r2SCAN on r2SCAN+rVV10 geometries gives a C atom (in C3H9Si; bonded to 3 H and Si; C-Si 1.86 Å; one of 2 alike) of reacted SiHMe3 (split into C3H9Si (on Hf and O) and H (on Hf)) on bare monoclinic-phase HfO2 (001) substrate (surface coverage 0.95 nm⁻²) (remark: the surface is metastable, as it has a lower form; other products may be lower) a ground-state QTAIM charge of C of -0.69 e, a Bader charge of C with the core hole (hole charge included) of -1.40 e and a core-hole-induced increase in the adsorbate's Bader electron count (overestimates CT) of 0.11.